ZnCd2O3 (Imm2, #44) by r2SCAN+SOC => valence-band spin-splitting energy 2 meV, valence-band spin-splitting coefficient α 0.30 eV Å, conduction-band spin splitting Δ_c 0.00 meV, spin-splitting coefficient α_CB 0.12 eV Å
ScCuS2 (Pnma, #62) by r2SCAN+SOC => valence-band spin-splitting energy 0.00 meV, valence-band spin-splitting coefficient α 0.00 eV Å, conduction-band spin splitting Δ_c 0.00 meV, spin-splitting coefficient α_CB 0.00 eV Å